First-principles data

[DD-PBE0 on HSE06 geometries] wurtzite AlN [P6_3mc], O(N)–Ti(Al) complex, charge -1, spin 3/2, about C1 symmetry, nucleus: Al with 3 N at 1.90 to 1.95 Å and 1 O at 1.91 Å, 2.85 Å from the atom with the most spin: quadrupole coupling constant C_Q(²⁷Al) = 6.07 MHz, Voronoi spin population of the atom = 0.211 electrons